{"compound": "Fe2SiGe", "space_group": "P4/mmm, #123", "method": "DFT-PBEsol", "elastic-constant Debye temperature T_D [K]": 480.0}
{"compound": "B3AlNAs3", "space_group": "Amm2", "method": "MACE-MPA-0 (machine-learned potential)", "elastic-constant Debye temperature T_D [K]": 505.2}
{"compound": "Au4Ag2Cd3 intermetallic", "space_group": "C2/m, #12", "method": "PET-OMAD-S (machine-learned potential)", "elastic-constant Debye temperature T_D [K]": 175.5}
{"compound": "ScSiGeTaO8", "space_group": "I-4m2, #119", "method": "DFT-PBEsol", "elastic-constant Debye temperature T_D [K]": 615.4}